[r²SCAN+rVV10+SOC] Hf3Cu2Ag (space group Cmm2) (remark: doubtful: it includes the strain energy of another functional's geometry): HfCu–HfAg mixing energy (P4/nmm endmembers as reference) = 21.23 meV/atom